First-principles data

formula, case, theory, remark, result
Hf-site Zn near the a-HfO2/a-InGa3Zn2O8 interface, "2.5 Å from interface 2 in a-HfO2, coordinated by 6 O", DFT-r2SCAN, one site in one model; a metastable level in HSE06; includes a wider rearrangement of the stack; involves a charge at which the stack's own anions bond to each other; not converged with the cell's size; the same calculation in HSE06 missed its lab check, "trap energy ET − EV for the 0/-1 transition, with respect to the a-InGa3Zn2O8 valence band 1.20 eV"
O-deficient site (V_O) with added N close to the a-Al2O3/a-InGa3Zn2O8 interface, "d_int = 1.1 Å (in a-InGa3Zn2O8, from interface #1)", DFT-r2SCAN, one site in one model; the glass itself may hold the carrier; the passivant doesn't stay bonded at the defect; includes a wider rearrangement of the stack; an unsure charge correction; its depth differs with its charge; the same calculation in HSE06 missed its lab check, "trap energy ET − EV for the +5/+4 transition, with respect to the a-InGa3Zn2O8 valence band 0.46 eV"